NiVAsO6 (space group P-31c) by r2SCAN+U => dE_g/dP -7.3 meV/GPa, calculated dE_g/d ln V 1.14 eV, calculated slope of the minimum direct gap vs. ln(V/V$_{0}$) 0.77 eV, d ln M/d ln V 0.05, bulk modulus 157 GPa
C11H8O4 (space group P-1) by r2SCAN+rVV10 => dE_g/dP -89.3 meV/GPa, calculated dE_g/d ln V 1.12 eV, calculated slope of the minimum direct gap vs. ln(V/V$_{0}$) 1.44 eV, bulk modulus 12.5 GPa
Eu$_{2}$MnSi$_{2}$O$_{7}$ (space group No. 113) by r2SCAN+U => dE_g/dP -8.8 meV/GPa, calculated dE_g/d ln V 0.80 eV, calculated slope of the minimum direct gap vs. ln(V/V$_{0}$) 0.77 eV, d ln M/d ln V 0.03, bulk modulus 90.9 GPa
ZrVO$_{4}$F (space group No. 12) by DFT-r2SCAN => dE_g/dP 12.9 meV/GPa, calculated dE_g/d ln V -1.64 eV, calculated slope of the minimum direct gap vs. ln(V/V$_{0}$) -2.08 eV, bulk modulus 127 GPa
KNa$_{2}$GaO$_{3}$ (space group No. 62) by DFT-r2SCAN => dE_g/dP 70.8 meV/GPa, calculated dE_g/d ln V -4.43 eV, calculated slope of the minimum direct gap vs. ln(V/V$_{0}$) -4.43 eV, bulk modulus 62.5 GPa
BiNiRhO$_{6}$ (space group No. 102) by r2SCAN+U => dE_g/dP -19.3 meV/GPa, calculated dE_g/d ln V 3.29 eV, calculated slope of the minimum direct gap vs. ln(V/V$_{0}$) 1.24 eV, d ln M/d ln V 0.57, bulk modulus 171 GPa
CaIn2Si2O8 (space group P21/c) by DFT-r2SCAN => dE_g/dP 32.5 meV/GPa, calculated dE_g/d ln V -2.58 eV, bulk modulus 79.5 GPa
MgP2 (space group Pna21) by DFT-r2SCAN => dE_g/dP -17.9 meV/GPa, calculated dE_g/d ln V 1.05 eV, calculated slope of the minimum direct gap vs. ln(V/V$_{0}$) 0.87 eV, bulk modulus 58.6 GPa
CaRh$_{2}$O$_{4}$ (space group No. 62) by DFT-r2SCAN => dE_g/dP 14.0 meV/GPa, calculated dE_g/d ln V -2.82 eV, calculated slope of the minimum direct gap vs. ln(V/V$_{0}$) -2.71 eV, bulk modulus 202 GPa
ZnCo$_{3}$F$_{8}$ (space group No. 21) by r2SCAN+U => dE_g/dP 20.4 meV/GPa, calculated dE_g/d ln V -1.16 eV, calculated slope of the minimum direct gap vs. ln(V/V$_{0}$) -0.85 eV, d ln M/d ln V 0.03, bulk modulus 56.9 GPa
AgBiNiF6 (space group P-31c) by r2SCAN+U => dE_g/dP -74.5 meV/GPa, calculated dE_g/d ln V 2.51 eV, calculated slope of the minimum direct gap vs. ln(V/V$_{0}$) 2.66 eV, d ln M/d ln V 0.01, bulk modulus 33.7 GPa
BaSrCu$_{2}$O$_{4}$ (space group No. 123) by DFT-r2SCAN => dE_g/dP 1.4 meV/GPa, calculated dE_g/d ln V -0.16 eV, calculated slope of the minimum direct gap vs. ln(V/V$_{0}$) -0.96 eV, d ln M/d ln V 0.16, bulk modulus 115 GPa
Ba$_{3}$As$_{4}$O (space group No. 14) by r2SCAN+rVV10 => dE_g/dP 1.5 meV/GPa, calculated dE_g/d ln V -0.05 eV, calculated slope of the minimum direct gap vs. ln(V/V$_{0}$) -0.54 eV, bulk modulus 33.3 GPa
β-GaS (space group No. 194) by r2SCAN+rVV10 => dE_g/dP -189 meV/GPa, calculated dE_g/d ln V 5.17 eV, calculated slope of the minimum direct gap vs. ln(V/V$_{0}$) 1.78 eV, bulk modulus 27.3 GPa [measured: bulk modulus = 37 GPa]
Na$_{2}$PdO$_{3}$ (space group No. 12) by DFT-r2SCAN => dE_g/dP 22.4 meV/GPa, calculated dE_g/d ln V -2.36 eV, calculated slope of the minimum direct gap vs. ln(V/V$_{0}$) -2.50 eV, bulk modulus 106 GPa
CsSb2S4 (space group P-1) by r2SCAN+rVV10 => dE_g/dP -108 meV/GPa, calculated dE_g/d ln V 2.09 eV, calculated slope of the minimum direct gap vs. ln(V/V$_{0}$) 1.39 eV, bulk modulus 19.4 GPa
C12H12N2O2 (space group P21/c) by r2SCAN+rVV10 => dE_g/dP -96.9 meV/GPa, calculated dE_g/d ln V 1.37 eV, calculated slope of the minimum direct gap vs. ln(V/V$_{0}$) 1.53 eV, bulk modulus 14.1 GPa
C$_{14}$H$_{20}$N$_{6}$O$_{8}$S$_{2}$Zn (space group No. 2) by r2SCAN+rVV10 => dE_g/dP -20.8 meV/GPa, calculated dE_g/d ln V 0.30 eV, calculated slope of the minimum direct gap vs. ln(V/V$_{0}$) 0.29 eV, bulk modulus 14.3 GPa
BaVF$_{4}$ (space group No. 63) by r2SCAN+U => dE_g/dP 118 meV/GPa, calculated dE_g/d ln V -5.12 eV, calculated slope of the minimum direct gap vs. ln(V/V$_{0}$) -5.44 eV, d ln M/d ln V 0.02, bulk modulus 43.3 GPa
SrAg2HfF8 (space group Pmmm) by DFT-r2SCAN => dE_g/dP -7.6 meV/GPa, calculated dE_g/d ln V 0.55 eV, calculated slope of the minimum direct gap vs. ln(V/V$_{0}$) 0.63 eV, bulk modulus 72.9 GPa
La3NSe3 (space group Pnma) by r2SCAN+rVV10 => dE_g/dP -82.3 meV/GPa, calculated dE_g/d ln V 3.88 eV, calculated slope of the minimum direct gap vs. ln(V/V$_{0}$) 3.88 eV, bulk modulus 47.1 GPa
Cs(NH$_{3}$)NH$_{2}$ (space group No. 62) by DFT-r2SCAN => dE_g/dP 272 meV/GPa, calculated dE_g/d ln V -3.76 eV, calculated slope of the minimum direct gap vs. ln(V/V$_{0}$) -3.78 eV, bulk modulus 13.8 GPa
K$_{2}$SnSi$_{3}$O$_{9}$ (space group No. 176) by DFT-r2SCAN => dE_g/dP 78.3 meV/GPa, calculated dE_g/d ln V -6.10 eV, calculated slope of the minimum direct gap vs. ln(V/V$_{0}$) -5.64 eV, bulk modulus 77.8 GPa
C18H34CoN4O14 (space group P-1) by r2SCAN+rVV10 => dE_g/dP -27.1 meV/GPa, calculated dE_g/d ln V 0.44 eV, calculated slope of the minimum direct gap vs. ln(V/V$_{0}$) 0.43 eV, bulk modulus 16.2 GPa